{"compound": "the reaction H2* → 2 H* on Rh(211) precovered with 2.8 CH2CHCH2 per nm²", "system": "1.07 nm² cell", "method": "rev-vdW-DF2", "remark": "the barrier may be too high, as the path starts above the reactants' lowest state", "H-H distance in the transition state (breaking bond) [Å]": 1.12, "magnitude of the transition state's imaginary frequency (rigid slab) [cm-1]": 633, "net Bader charge on the adsorbate in the transition state [e]": -0.02, "zero-point correction to the forward barrier [eV]": -0.06}